Simulation summary

Compound, Symmetry, Theory, Remark, Result
Cd4Hg2Se2TeS3, "C2, no. 5", r²SCAN, -, "directionally averaged hole effective mass (harmonic mean) 0.194 mₑ; highest Γ-point phonon frequency of the simulation cell 268.0 cm^-1; energy of mixing ΔE_mix (reference states: Cd2HgSeTe2 and Cd2HgSeS2, both in space group Imm2) 18.31 meV/atom"
Ga4SiGeTe2, "I-4, no. 82", r²SCAN, -, "directionally averaged hole effective mass (harmonic mean) 0.136 mₑ; highest Γ-point phonon frequency of the simulation cell 389.4 cm^-1; energy of mixing ΔE_mix (reference states: Ga2SiTe and Ga2GeTe, both in space group I-42d) 0.413 meV/atom"
Cs2Mg2SbBi, "P4mm, no. 99", GGA-PBEsol, -, directionally averaged hole effective mass (harmonic mean) 0.438 mₑ; VRH shear modulus G 11.86 GPa; VRH Young's modulus 29.22 GPa; C11 44.60 GPa; C12 6.22 GPa
K2CdSnCl6, "R-3, no. 148", GGA-PBEsol, -, directionally averaged hole effective mass (harmonic mean) 0.853 mₑ; VRH shear modulus G 8.09 GPa; VRH Young's modulus 22.11 GPa; C11 46.07 GPa; C12 28.02 GPa; C13 20.65 GPa
MgHg2ZnTe2S2, Fmm2, r²SCAN, -, "directionally averaged hole effective mass (harmonic mean) 0.180 mₑ; highest Γ-point phonon frequency of the simulation cell 304.3 cm^-1; energy of mixing ΔE_mix (reference states: MgHg2ZnS4 and MgHg2ZnTe4, both in space group I-42m) 43.78 meV/atom"
Cd3ZnTe4, "Pmm2, no. 25", r²SCAN, -, directionally averaged hole effective mass (harmonic mean) 0.215 mₑ
Ba4SeTe3, "Cmmm, no. 65", N12, -, directionally averaged hole effective mass (harmonic mean) 0.467 mₑ
Na2PdS2, "Immm, no. 71", GGA-PBEsol, -, directionally averaged hole effective mass (harmonic mean) 1.155 mₑ; VRH shear modulus G 14.09 GPa; VRH Young's modulus 38.07 GPa; Poisson's ratio (Voigt–Reuss–Hill average) 0.351; aggregate compressional wave velocity VP 4.080 km/s
CdTiTeO6, "P312, no. 149", r²SCAN+D3(BJ), doubtful, directionally averaged hole effective mass (harmonic mean) 1.891 mₑ
SrHfIrAl, "F-43m, no. 216", GGA-PBEsol, -, directionally averaged hole effective mass (harmonic mean) 0.300 mₑ; VRH shear modulus G 33.07 GPa; VRH Young's modulus 90.84 GPa; C11 179.3 GPa; C12 89.86 GPa
Sr2SbSnP, "P2_1/m, no. 11", r²SCAN, -, directionally averaged hole effective mass (harmonic mean) 2.455 mₑ
ScMoN3, "Cmcm, no. 63", r²SCAN, -, directionally averaged hole effective mass (harmonic mean) 0.598 mₑ; VRH shear modulus G 68.16 GPa; VRH Young's modulus 180.0 GPa; Poisson's ratio (Voigt–Reuss–Hill average) 0.321; aggregate compressional wave velocity VP 7.171 km/s
Ca4Al3GaAs4O4, "P1, no. 1", GGA-PBEsol, -, directionally averaged hole effective mass (harmonic mean) 0.657 mₑ; VRH shear modulus G 17.39 GPa; VRH Young's modulus 47.97 GPa; Poisson's ratio (Voigt–Reuss–Hill average) 0.379; aggregate compressional wave velocity VP 4.939 km/s
MgCd4Te5, I-4m2, optB88-vdW, -, directionally averaged hole effective mass (harmonic mean) 0.198 mₑ
MgCd3SeTe3, "R3m, no. 160", LDA, -, directionally averaged hole effective mass (harmonic mean) 0.161 mₑ
Ca4AsTe2Cl, "I4/mmm, no. 139", mTASK, -, directionally averaged hole effective mass (harmonic mean) 0.930 mₑ
magnesium metaniobate (MgNb2O6), "C2/m, no. 12", HSE, -, directionally averaged hole effective mass (harmonic mean) 2.342 mₑ; VRH shear modulus G 46.70 GPa; VRH Young's modulus 123.5 GPa; Poisson's ratio (Voigt–Reuss–Hill average) 0.322; aggregate compressional wave velocity VP 6.240 km/s; polycrystalline transverse sound velocity 3.196 km/s
Zn2Sn2SbP3, "C2, no. 5", HSE, -, "directionally averaged hole effective mass (harmonic mean) 0.164 mₑ; energy of mixing ΔE_mix (reference states: ZnSnP2 and ZnSnSb2, both in space group I-42d) 33.52 meV/atom"
Zn2WMoN4, "P-6m2, no. 187", r²SCAN, -, directionally averaged hole effective mass (harmonic mean) 0.726 mₑ
Ca3TaN3, "Cmcm, no. 63", r²SCAN, doubtful, directionally averaged hole effective mass (harmonic mean) 0.534 mₑ
Pb2CdO2ICl, "Cm, no. 8", LDA, -, "directionally averaged hole effective mass (harmonic mean) 1.258 mₑ; VRH shear modulus G 14.12 GPa; VRH Young's modulus 36.59 GPa; highest Γ-point phonon frequency of the simulation cell 457.4 cm^-1; energy of mixing ΔE_mix (reference states: Pb2CdO2Cl2 and Pb2CdO2I2, both in space group C2/m) 13.19 meV/atom; Poisson's ratio (Voigt–Reuss–Hill average) 0.296"
KCdCl2Br, "P4/mmm, no. 123", r²SCAN, doubtful, directionally averaged hole effective mass (harmonic mean) 0.562 mₑ
LiCa2AgI6, "R3, no. 146", r²SCAN+D4, doubtful, directionally averaged hole effective mass (harmonic mean) 4.327 mₑ
CsZnSb, "R3m, no. 160", GGA-PBEsol, -, directionally averaged hole effective mass (harmonic mean) 0.083 mₑ; VRH shear modulus G 8.71 GPa; VRH Young's modulus 23.32 GPa; C11 65.97 GPa; C12 21.29 GPa